First-principles data

At the DD-PBE0 on HSE06 geometries level, a substitutional iron impurity at the aluminum site in α-alumina (spin-3/2 center with charge +2 and roughly C3 symmetry) shows a net spin magnetization summed over all Al sites of 0.03 electrons, a net spin magnetization summed over all Fe sites of 3.03 electrons and a net spin magnetization summed over all O sites of -0.07 electrons.

At the HSE06 level, a nitrogen vacancy in wurtzite aluminum nitride (P63mc, No. 186) (defect charge +2, electron spin 1/2, point symmetry close to C_3v) shows a net spin magnetization summed over all Al sites of 0.72 electrons and a net spin magnetization summed over all N sites of 0.28 electrons.